Simulation summary

Co-Ir compound CoIr (No. 166) by DFT-r2SCAN -> unscreened Drude ħω_p 6.29 eV, lowest of the three principal unscreened plasma energies 3.73 eV, plasmonic quality factor −ε_1/ε_2 at 633 nm 0.61, total solar absorptance of an opaque surface 25 %, daylight transmittance of a 10 nm film 14 %, hyperbolic window width 0.00 eV
Ca2Cu5Ga4 (Fmmm) by DFT-r2SCAN -> unscreened Drude ħω_p 4.20 eV, lowest of the three principal unscreened plasma energies 4.08 eV, lowest bulk plasmon energy 13.25 eV, plasmonic quality factor −ε_1/ε_2 at 633 nm 0.49, total solar absorptance of an opaque surface 35 %, daylight transmittance of a 10 nm film 29 %
D8m W5Si3 by DFT-r2SCAN -> unscreened Drude ħω_p 3.67 eV, lowest of the three principal unscreened plasma energies 3.51 eV, lowest bulk plasmon energy 23.79 eV, plasmonic quality factor −ε_1/ε_2 at 633 nm 0.08, total solar absorptance of an opaque surface 39 %, daylight transmittance of a 10 nm film 22 %
SrRuIrAs2 (I-4m2) by DFT-r2SCAN -> unscreened Drude ħω_p 3.45 eV, lowest of the three principal unscreened plasma energies 2.62 eV, lowest bulk plasmon energy 17.31 eV, total solar absorptance of an opaque surface 54 %, daylight transmittance of a 10 nm film 32 %, hyperbolic window width 0.00 eV
WCo2Ni (P4/mmm) by DFT-r2SCAN -> unscreened Drude ħω_p 2.52 eV, lowest of the three principal unscreened plasma energies 2.39 eV, lowest bulk plasmon energy 17.45 eV, total solar absorptance of an opaque surface 35 %, daylight transmittance of a 10 nm film 9 %, hyperbolic window width 0.00 eV
SrHgPb (P63mc) by DFT-r2SCAN -> unscreened Drude ħω_p 1.88 eV, lowest of the three principal unscreened plasma energies 1.64 eV, lowest bulk plasmon energy 9.68 eV, total solar absorptance of an opaque surface 42 %, daylight transmittance of a 10 nm film 14 %, hyperbolic window width 0.00 eV
scandium iridium oxide (Sc3IrO) (No. 63) by DFT-r2SCAN -> unscreened Drude ħω_p 2.38 eV, lowest of the three principal unscreened plasma energies 1.88 eV, lowest bulk plasmon energy 8.66 eV, plasmonic quality factor −ε_1/ε_2 at 633 nm 0.06, total solar absorptance of an opaque surface 50 %, daylight transmittance of a 10 nm film 38 %
lanthanum gold germanide (La2Au3Ge) (No. 25) by DFT-r2SCAN -> unscreened Drude ħω_p 3.60 eV, lowest of the three principal unscreened plasma energies 2.96 eV, lowest bulk plasmon energy 12.46 eV, plasmonic quality factor −ε_1/ε_2 at 633 nm 0.17, total solar absorptance of an opaque surface 45 %, daylight transmittance of a 10 nm film 34 %